DFT results

clean W(110) vs. a-Si3N4 bearing 4.3 NH2/nm² and 4.3 NH/nm², initial uptake of dichlorobis(cyclopentadienyl)hafnium after the inhibitor acetylacetone (enol) (100 Pa; a layer with a one-molecule gap in each cell wherever it stays), precursor at 10 Pa; transition-state theory on optB88-vdW//r2SCAN+rVV10 (no better than guessing on published processes) (remark: r2SCAN+rVV10 missed its lab check on sticking probabilities; first steps on ideal surfaces, not a film's selectivity; one patch of a glass that a learned potential made; the limits are for a further step that takes 1 s or no time; the reference surface relaxed to a lower form; the slab has a lower form; this approach missed its lab check on selectivity; uptake on W(110) may be too high); lower bound on the base-10 logarithm of the uptake rate on W(110) relative to Si3N4 at 150 °C: 0.0; upper limit of log10 of the uptake rate on W(110) over that on Si3N4 at 150 °C: 25.0